First-principles data

Task: estimate the r²SCAN+D4 result for PtBr4 (P2/c).
Answer: crystallographic density Dx 6.07 g/cm3 and energy relative to the most stable decomposition products 8 meV per atom

Q: What does r²SCAN+rVV10 give for PSbU (P4/nmm)?
A: The crystallographic density Dx is 9.28 g/cm3, the energy relative to the most stable decomposition products is 72 meV per atom, the cohesive energy Ec is 4.90 eV per atom and the DOS(EF) is 0.30 per eV per atom.

Task: estimate the r²SCAN+rVV10 result for AgF6Rh (R-3).
Answer: crystallographic density Dx 5.28 g/cm3, energy relative to the most stable decomposition products -56 meV per atom, cohesive energy Ec 3.39 eV per atom and DOS(EF) 0.44 per eV per atom

Q: What does r²SCAN+rVV10 give for CsOH·6H2O (Pmm2)?
A: The crystallographic density Dx is 2.46 g/cm3, the energy relative to the most stable decomposition products is 27 meV per atom and the cohesive energy Ec is 3.56 eV per atom.

Q: What does DFT-PBE give for BaCs2EuI6 (P21/c)?
A: The crystallographic density Dx is 4.07 g/cm3, the energy relative to the most stable decomposition products is 2 meV per atom and the cohesive energy Ec is 2.99 eV per atom.

Experiment gives LaTe (cubic, Fm-3m) a density of 6.68 g/cm³ (theoretical density).
Q: What does r²SCAN+rVV10 give for B2 LaTe?
A: The crystallographic density Dx is 7.26 g/cm3, the energy relative to the most stable decomposition products is 117 meV per atom, the cohesive energy Ec is 5.09 eV per atom and the DOS(EF) is 0.41 per eV per atom.

Q: What does DFT-r2SCAN give for ScAuIn (P-62m) (no spin)?
A: The crystallographic density Dx is 9.67 g/cm3, the cohesive energy Ec is 4.03 eV per atom and the DOS(EF) is 0.23 per eV per atom.

Task: estimate the DFT-r2SCAN result for Cu3Sb4Sc3 (I-43d).
Answer: crystallographic density Dx 6.75 g/cm3, energy relative to the most stable decomposition products 50 meV per atom and cohesive energy Ec 4.02 eV per atom